DFT results

With r2SCAN+U, we obtain for MnO5Se2 [#60] a net magnetization of 0.00 Bohr magnetons per atom.
Calculations on BLu3Tl [#221] with r2SCAN yield a net magnetization of 0.00 Bohr magnetons per atom.
Calculations on C4K2Pd [#164] with r2SCAN yield a net magnetization of 0.00 Bohr magnetons per atom.
With r2SCAN, we obtain for InMgYb [#189] a net magnetization of 0.00 Bohr magnetons per atom.
Calculations on GaNbTi [#194] with r2SCAN yield a net magnetization of 0.00 Bohr magnetons per atom.
With r2SCAN+rVV10, we obtain for BaI4Mg [#82] a net magnetization of 0.00 Bohr magnetons per atom.
Calculations on F4Mo [#70] with r2SCAN+rVV10 yield a net magnetization of 0.40 Bohr magnetons per atom.
Calculations on CF2Sc2 [#11] with r2SCAN+rVV10 yield a net magnetization of 0.00 Bohr magnetons per atom.
Calculations on As3Gd3SbZr [#221] with r2SCAN yield a net magnetization of 0.00 Bohr magnetons per atom.
Calculations on MnNi4P [Cmcm] with r2SCAN yield a net magnetization of 0.79 Bohr magnetons per atom.
Calculations on LaNaO6Ti2 [#155] with HSE06 yield a net magnetization of 0.00 Bohr magnetons per atom.
With r2SCAN+rVV10, we obtain for ordered CsBr0.5Cl0.5 [#123] a net magnetization of 0.00 Bohr magnetons per atom.